| compound | case | theory | remark | result |
|---|---|---|---|---|
| a (001) superlattice of anatase TiO2 and GeO2 | 2 and 2 cation planes in turn, stress-free, space group P21/m | r2SCAN+rVV10 | not checked against measurements | theoretical band gap Eg 2.5 eV |
| polar Pca2₁ ZrO₂ containing Bi on 18.8% of cation sites together with compensating O-site vacancies on 4.69% of O sites | relaxed lattice parameters and positions (zero stress), one Zr₂₆Bi₆O₆₁ SQS, no configurational averaging | GGA-PBEsol | not checked against measurements; a more distorted form of the stress-free polar phase is lower | theoretical band gap Eg (counting any defect levels) 2.5 eV |
| polar orthorhombic (Pca21) Hf0.5Zr0.5O2 with Ti on 6.25% of the cation sites | clamped to the polar phase's (001) plane at -3% biaxial strain, in its own lowest orientation, one quasi-random Hf15Zr15Ti2O64 cell | HSE06 on r2SCAN+rVV10 geometries | not checked against measurements | theoretical band gap Eg (counting any defect levels) 4.7 eV |
| Ba-doped SrTiO₃ perovskite (4 Ba replacing Sr per 8 f.u.) | one quasi-random cell, (001) film at +2% biaxial strain, space group Ama2 | GGA-PBEsol | not checked against measurements; for one orientation of the dopants | theoretical band gap Eg 2.2 eV |